Simulation summary

1. amorphous TiO2 film surface with an areal OH density of 4.1/nm², reaction [C6H6N]* + HfCl4 → Cl* + [C6H6N]HfCl3 at a full inhibitor layer of aniline (bound by aniline + OH* → C6H6N* + H2O; 2.7 per nm²), less one molecule per cell,, cell footprint 1.46 nm², gas pressure set to 10 Pa: transition-state theory on rev-vdW-DF2//r2SCAN+rVV10 (remark: not checked against measurements; in the adsorbed product the ligand only bridges to the surface; no saddle was found; one patch of a glass that a learned potential made; the product can fall back, so it assumes a further step that takes 1 s; the products lie above the transition state; with estimated vibrations) log10(r_net / s⁻¹) per site at 150 °C, competing reactions neglected -9.6, log10(r_net / s⁻¹) per site at 250 °C, competing reactions neglected -4.0, log10(r_net / s⁻¹) per site at 350 °C, competing reactions neglected -0.3
2. amorphous Si3N4, surface groups: 4.3 NH2/nm² + 4.3 NH/nm², reaction [C2H2N3]* + Ru(EtCp)2 → EtCp* + [C2H2N3]Ru(EtCp) (Ru(EtCp)2 = bis(ethylcyclopentadienyl)ruthenium) at a full inhibitor layer of 1,2,4-triazole (bound by triazole + NH2* → C2H2N3* + NH3; 3.4 per nm²), less one molecule per cell,, cell footprint 1.16 nm², gas pressure set to 10 Pa: transition-state theory on rev-vdW-DF2//r2SCAN+rVV10 (remark: not checked against measurements; from a constrained structure, not a true saddle; its edge-sharing tetrahedra may be unusually reactive; one patch of a glass that a learned potential made; the final products' energy is unknown; the slab has a lower form; with estimated vibrations) log10(r_net / s⁻¹) per site at 150 °C, competing reactions neglected -54.1, log10(r_net / s⁻¹) per site at 250 °C, competing reactions neglected -44.0, log10(r_net / s⁻¹) per site at 350 °C, competing reactions neglected -37.2
3. bare TiN(100), reaction Ru(EtCp)(dmpd) → Ru(dmpd)* + EtCp* (Ru(EtCp)(dmpd) = (2,4-dimethylpentadienyl)(ethylcyclopentadienyl)ruthenium) at a full inhibitor layer of butylphosphonic acid (bound by BuPO3H2 → PC4H10O3* + ½ H2; 5.6 per nm²), less one molecule per cell,, 1.78 nm² cell, gas at 10 Pa: transition-state theory on optB88-vdW//r2SCAN+rVV10 (remark: not checked against measurements; a surface atom is drawn up, over an unknown barrier; from a constrained structure, not a true saddle; its electronic state is in doubt; the final products' energy is unknown; the top may be a constrained point on the way into the layer; with estimated vibrations) log10(r_net / s⁻¹) per site at 150 °C, competing reactions neglected -92.1, log10(r_net / s⁻¹) per site at 250 °C, competing reactions neglected -74.8, log10(r_net / s⁻¹) per site at 350 °C, competing reactions neglected -63.0
4. amorphous SiO2 film surface with an areal OH density of 4.1/nm², reaction O-H* + Ru(dmbd)(CO)3 → O-Ru(CO)3(dmbd·H)* (Ru(dmbd)(CO)3 = tricarbonyl(2,3-dimethylbutadiene)ruthenium) at a full inhibitor layer of trimethoxy(propyl)silane (bound by Si(nPr)(OMe)3 + H* → SiC5H13O2* + CH4O; 2.8 per nm²), cell footprint 1.45 nm², gas pressure set to 10 Pa: transition-state theory on optB88-vdW//r2SCAN+rVV10 (remark: not checked against measurements; from a constrained structure, not a true saddle; one patch of a glass that a learned potential made; the final products' energy is unknown; the slab has a lower form; with estimated vibrations) log10(r_net / s⁻¹) per site at 150 °C, competing reactions neglected -60.6, log10(r_net / s⁻¹) per site at 250 °C, competing reactions neglected -49.7, log10(r_net / s⁻¹) per site at 350 °C, competing reactions neglected -42.2
5. clean (111) facet of Cu, reaction HfCp(NMe2)3 → C11H22HfN3* + H* (by C-H scission; HfCp(NMe2)3 = (cyclopentadienyl)tris(dimethylamido)hafnium) at a full inhibitor layer of diethyl sulfide (bound by Et2S → C4H9S* + ½ H2; 2.7 per nm²), cell footprint 1.48 nm², gas pressure set to 10 Pa: transition-state theory on rev-vdW-DF2//r2SCAN+rVV10 (remark: not checked against measurements; a product has no bond to the surface, and might desorb; an unconfirmed saddle; assumes that the H is carried off; with estimated vibrations) log10(r_net / s⁻¹) per site at 150 °C, competing reactions neglected -11.1, log10(r_net / s⁻¹) per site at 250 °C, competing reactions neglected -9.5, log10(r_net / s⁻¹) per site at 350 °C, competing reactions neglected -8.3
6. amorphous HfO2 film surface with an areal OH density of 6.7/nm², reaction [C4H10N]* + Hf(NMe2)4 → NMe2* + [C4H10N]Hf(NMe2)3 (Hf(NMe2)4 = tetrakis(dimethylamido)hafnium) at a full inhibitor layer of butylamine (bound by BuNH2 + OH* → C4H10N* + H2O; 4.2 per nm²), less one molecule per cell,, cell footprint 1.19 nm², gas pressure set to 10 Pa: transition-state theory on optB88-vdW//r2SCAN+rVV10 (remark: not checked against measurements; from a constrained structure, not a true saddle; in the adsorbed product the ligand only bridges to the surface; one patch of a glass that a learned potential made; the constraint may raise the top; the products lie above the transition state; with estimated vibrations) log10(r_net / s⁻¹) per site at 150 °C, competing reactions neglected -6.9, log10(r_net / s⁻¹) per site at 250 °C, competing reactions neglected -7.0, log10(r_net / s⁻¹) per site at 350 °C, competing reactions neglected -7.1
7. amorphous Al2O3 film surface with an areal OH density of 7.2/nm², reaction O-[C3H9Si]* + MoO2Cl2 → O-MoOCl2(O[C3H9Si])* at a full inhibitor layer of (dimethylamino)trimethylsilane (bound by SiMe3(NMe2) + H* → SiC3H9* + C2H7N; 2.7 per nm²), cell footprint 1.11 nm², gas pressure set to 10 Pa: transition-state theory on HSE06-D3(BJ)//r2SCAN+rVV10 (remark: not checked against measurements; one patch of a glass that a learned potential made; the product can fall back, so it assumes a further step that takes 1 s; the slab has a lower form; with estimated vibrations) log10(r_net / s⁻¹) per site at 250 °C, competing reactions neglected -6.0, log10(r_net / s⁻¹) per site at 400 °C, competing reactions neglected -4.9, log10(r_net / s⁻¹) per site at 550 °C, competing reactions neglected -5.7
8. bare Ru(0001), reaction AlMe3 → AlMe2* + Me* (AlMe3 = trimethylaluminium) at a full inhibitor layer of butanethiol (bound by BuSH → C4H9S* + ½ H2; 5.7 per nm²), 1.57 nm² cell, gas at 10 Pa: transition-state theory on rev-vdW-DF2//r2SCAN+rVV10 (remark: not checked against measurements; from a constrained structure, not a true saddle; the inhibitors move aside, over an unknown barrier; the product can fall back, so it assumes a further step that takes 1 s; the top may be a constrained point on the way into the layer; with estimated vibrations) log10(r_net / s⁻¹) per site at 150 °C, competing reactions neglected -21.2, log10(r_net / s⁻¹) per site at 250 °C, competing reactions neglected -18.2, log10(r_net / s⁻¹) per site at 350 °C, competing reactions neglected -17.5